Calculations on a (001) slab of La$_3$Ta$_2$N$_6$ (space group #139) with r2SCAN yield a WF of 1.76 eV.

Calculations on LiDyO$_2$ (space group #62) with r²SCAN0 yield a static ε$_r$ of 13.3.

Calculations on ordered HfSe$_{1.5}$S$_{1.5}$ (space group #6) with HSE06, on the structure from r²SCAN+rVV10, of the electrons alone, at long wavelengths yield a HSE06-calculated refractive-index anisotropy Δn of 0.584 and a refractive index from the HSE06 hybrid functional of 2.680.

Calculations on Mg$_7$Al$_{22}$O$_{40}$ (space group #8) with r2SCAN yield a magnetization M of 0.00 μB/atom.